CuAsO$_{2}$ (P$\bar{1}$) by rVV10 -> shear modulus (Hill average) 18.02 GPa, Young's modulus (Hill average) 46.68 GPa, Poisson's ratio (Hill average) 0.295